Computed values

bare Ir(111), surface Ir atom (bonded to 9 Ir, and to Si of the adsorbate; level with the adsorbate-free surface's top heavy atom; one of 2 alike) beside reacted SiBr4 (split into Br2Si (on Ir) and 2 × Br (on Ir)), coverage 0.98 per nm²
functional: r2SCAN+rVV10
remark: other products may be lower
length of the shortest iridium–iridium bond: 2.69 Å
length of the longest iridium–iridium bond: 2.79 Å
d(Ir–Si_ads): 2.30 Å